{"formula": "amorphous oxide of indium, tin and zinc, metal atomic ratio 4:1:1", "xc": "DD-RSH-CAM (Thomas-Fermi range)", "remark": "a learned potential made the glass; not checked against measurements; this method's gaps are too wide, to judge by measurements on In-Ga-Zn oxides; larger cells give narrower gaps", "calculated band gap including tail states [eV]": 3.38}